* rhombohedral FrKH₂ (No. 166): r2SCAN+rVV10 electron effective mass m* 0.47 m₀
* tetragonal TlPb₂Br₅ (No. 140): r2SCAN+rVV10 electron effective mass m* 0.71 m₀
* monoclinic Sn(OH)Cl (No. 12): r2SCAN+rVV10 electron effective mass m* 0.42 m₀
* Ca3Cr2O7 (I4/mmm): r2SCAN+U electron effective mass m* 23.00 m₀
* rhombohedral Ba₄Ru₂WO₁₂ (No. 160): r2SCAN electron effective mass m* 3.10 m₀
* Tl2PbCrCl6 (P-1): r2SCAN+U+rVV10 electron effective mass m* 6.10 m₀
* orthorhombic Cs₂NbTe₃ (No. 63): r2SCAN+rVV10 electron effective mass m* 2.60 m₀
* tetragonal Li₂UPuN₄ (No. 119): r2SCAN electron effective mass m* 8.30 m₀
* monoclinic Ba₂ScNpO₆ (No. 12): r2SCAN electron effective mass m* 3.50 m₀
* tetragonal RuBi₄I₂ (No. 87): r2SCAN+rVV10 electron effective mass m* 0.72 m₀
* orthorhombic CsHgAuS₂ (No. 67): r2SCAN+rVV10 electron effective mass m* 0.53 m₀
* Ca2Hf3O8 (C2/m): r2SCAN electron effective mass m* 1.00 m₀
* trigonal Cs₃Sb₂Cl₉ (No. 164): r2SCAN+rVV10 electron effective mass m* 0.83 m₀
* monoclinic Cs₄P₂Se₉ (No. 15): r2SCAN+rVV10 electron effective mass m* 2.10 m₀
* Hg(HF2)2 (Fddd): r2SCAN electron effective mass m* 0.48 m₀
* monoclinic CaMgB₂O₅ (No. 14): r2SCAN electron effective mass m* 0.53 m₀
* orthorhombic CsCr₃O₈ (No. 62): r2SCAN+U electron effective mass m* 6.90 m₀
* trigonal Ta₃SeBr₇ (No. 156): r2SCAN+rVV10 electron effective mass m* 2.70 m₀
* Cs4Cu6S5 (P31m): r2SCAN+rVV10 electron effective mass m* 0.62 m₀
* Cs4AtBr3 (Cmmm): r2SCAN+rVV10 electron effective mass m* 0.36 m₀
* tetragonal TlAgMg₂S₄ (No. 121): r2SCAN electron effective mass m* 0.26 m₀
* BaS2 (I4/mcm): r2SCAN+rVV10 electron effective mass m* 0.64 m₀
* K3NpS4 (P2/c): r2SCAN+rVV10 electron effective mass m* 5.00 m₀
* trigonal TlTa(PO₄)₂ (No. 164): r2SCAN electron effective mass m* 1.10 m₀
* Lu2O2S (P-3m1): r2SCAN electron effective mass m* 0.67 m₀
* CuNi9O10 (P-1): r2SCAN+U electron effective mass m* 6.50 m₀
* delafossite CuScO₂ (No. 166): r2SCAN electron effective mass m* 0.75 m₀
* jadeite (NaAlSi₂O₆): r2SCAN electron effective mass m* 0.45 m₀
* RaCu3O4 (Cmmm): r2SCAN electron effective mass m* 1.10 m₀
* orthorhombic Sr₃NbAs₃O (No. 62): r2SCAN+rVV10 electron effective mass m* 0.97 m₀
* K2In2B2P4O16(OH)2 (P-1): r2SCAN electron effective mass m* 0.62 m₀
* MgTeF6 (R-3): r2SCAN electron effective mass m* 1.50 m₀